DFT results

Bi₂Mg₁₀Te₇ (Imm2, orthorhombic), light: 520, lifetime: 1, gap: HSE06, bands: semilocal by a photovoltaic cell's simulation (drift-diffusion, with HSE06's gap and AMSET on r2SCAN's bands) → power conversion efficiency under 520 nm laser illumination 45.8 %, Voc (520 nm laser) 1.36 V, Jsc/Pin (520 nm laser) 401 mA/W, J–V curve fill factor at a laser wavelength of 520 nm 84 %
LiInGe2P4 (I-4), light: 520, lifetime: 1, gap: HSE06, bands: semilocal by a photovoltaic cell's simulation (drift-diffusion, with HSE06's gap and AMSET on r2SCAN's bands) → power conversion efficiency under 520 nm laser illumination 50.1 %, Voc (520 nm laser) 1.43 V, Jsc/Pin (520 nm laser) 403 mA/W, J–V curve fill factor at a laser wavelength of 520 nm 87 %